At the r²SCAN level, Sr2NbHO3 [Immm] shows a formation energy per atom of -2.34 eV per atom. At the r2SCAN+rVV10 level, PtSi2As2 [Cc] shows a formation energy per atom of -0.37 eV per atom. According to r²SCAN, NaMn2AsSe [I4mm] has a formation energy per atom of -0.77 eV per atom. At the r2SCAN+rVV10 level, Tl4HgSe3 [Ibam] shows a formation energy per atom of -0.37 eV per atom. At the r²SCAN level, BaBi2SnS5 [Cmcm] shows a formation energy per atom of -0.88 eV per atom. At the r²SCAN level, AgNi2O4 [P2/m] shows a formation energy per atom of -0.85 eV per atom. At the HSE06 level, LaTiTaO6 [P312] shows a formation energy per atom of -3.32 eV per atom. At the r²SCAN level, barium diamide (Ba(NH2)2) [I4_1/amd] shows a formation energy per atom of -0.60 eV per atom. When Ba(NH2)2 (Cc) is measured, the formation enthalpy is -78.9 kcal/mol (298 K). According to r²SCAN, Y2Pt2In [P4/mbm] has a formation energy per atom of -1.19 eV per atom. According to r2SCAN+U, MgPa2O6 [Immm] has a formation energy per atom of -3.76 eV per atom. According to r²SCAN, SrLaCuO4 [I4mm] has a formation energy per atom of -2.50 eV per atom. According to r2SCAN+rVV10, PbBiTh4N4 [Cmmm] has a formation energy per atom of -1.67 eV per atom.